Simulation summary

HSE06 run on diamond cubic Si (Fd-3m), As on Si's site next to Pt on Si's site, net spin 0 μB at charge +1 and 1 μB at charge 0 (remark: such barriers missed their lab check, and real ones can be far lower) finished: electron capture barrier from Marcus theory (initial charge state +1) = 0.35 eV, activation barrier for capture of a hole at charge 0, Marcus model = 0.44 eV
DD-r2SCAN run on beta-Ga2O3 (C2/m), S on O's site next to a vacancy of Ga, on the Ga site with 4 O neighbours at a mean 1.84 Å and the O site with 3 Ga neighbours at a mean 1.91 Å, net spin 1 μB at charge -2 and 0 μB at charge -3 (remark: one charge is never the lowest (negative U); the host also self-traps holes; such barriers missed their lab check, and real ones can be far lower) finished: activation barrier for capture of a hole at charge -3, Marcus model = 1.73 eV
HSE06 run on anatase TiO2 (I41/amd), Ni on Ti's site, net spin 2 μB at charge +2 and 1 μB at charge +1 (remark: the same atoms are lower as another defect; from an extrapolated curve; such barriers missed their lab check, and real ones can be far lower) finished: electron capture barrier from Marcus theory (initial charge state +2) = 0.78 eV
HISS run on ordered Hf₀.₅Zr₀.₅O₂ (Pc), Hf-site Fe, net magnetization 6 μB (q = 0), 5 μB (q = -1) (remark: the same atoms are lower as another defect; the spin is unsure; such barriers missed their lab check, and real ones can be far lower) finished: electron capture barrier from Marcus theory (initial charge state 0) = 2.31 eV
r2SCAN run on periclase (magnesia), Mg-site Ge, net magnetization 1 μB (q = +1), 0 μB (q = 0) (remark: one charge is never the lowest (negative U); such barriers missed their lab check, and real ones can be far lower) finished: electron capture barrier from Marcus theory (initial charge state +1) = 0.27 eV, Eb,p (classical, CC diagram, q = 0 before capture) = 0.49 eV, activation barrier for capture of a hole at charge 0, Marcus model = 0.34 eV
r2SCAN run on BN (F-43m), interstitial B, net spin 0 μB at charge +1 and 1 μB at charge 0, in a metastable form at charge 0 (remark: other motions may carry the capture; such barriers missed their lab check, and real ones can be far lower) finished: electron capture barrier from Marcus theory (initial charge state +1) = 0.10 eV
HSE06 run on hafnium dioxide (Pca2₁), O-site N, O site, CN = 4 (Hf), d_avg = 2.18 Å, M = 0 μB (q = +7), 1 μB (q = +6) (remark: it has rearranged away from the named sites; a lower electronic state was found; one charge is never the lowest (negative U); an unsure charge correction; the carrier changes its orbital on the way; one vibration describes it poorly; a lower structure may be missing; such barriers missed their lab check, and real ones can be far lower) finished: electron capture barrier from Marcus theory (initial charge state +7) = 0.18 eV, Eb,p (classical, CC diagram, q = +6 before capture) = 0.42 eV, activation barrier for capture of a hole at charge +6, Marcus model = 0.27 eV